Computed values

- polar o-phase (Pca21) HfO₂ (001) film with 6 layers of metal ions and vacuum on both sides, polar axis [001], 2 NH₃ added to each side of the 26 Å² surface cell, positive and negative refer to the as-cut polarization: HSE06 on r²SCAN+rVV10 geometries (remark: not checked against measurements; the film left that phase as it relaxed, and what it became depends on the search; rough, as the bare film leaves this phase) mean NH₃ uptake energy per molecule, relative to the adsorbate-free film (negative if downhill) -0.656 eV
- a free-standing (001) film of 6 cation layers cut from polar orthorhombic (Pca21) Hf0.5Zr0.5O2, polar axis c, Hf and Zr in alternate planes, with 4 H2O taken up on each face per 26 Å² cell, faces named by its polarization as cut: LDA on r²SCAN+rVV10 geometries (remark: the same calculation in r2SCAN+rVV10 missed its lab check; the film left that phase as it relaxed, and what it became depends on the search; rough, as the bare film leaves this phase) mean H₂O uptake energy per molecule, relative to the adsorbate-free film (negative if downhill) -1.516 eV
- a free-standing (011) film of 8 cation layers cut from polar orthorhombic (Pca21) ZrO2, polar axis c, with 1 H2O taken up on each face and 1 × (H⁺ taken off on the positive face and H⁺ added on the negative face) per 38 Å² cell: PBEsol on r²SCAN+rVV10 geometries (remark: not checked against measurements; rough, as the bare film leaves this phase) reaction energy ΔE_rxn for H₂O uptake (per cell, bare-film reference, negative if downhill) -2.186 eV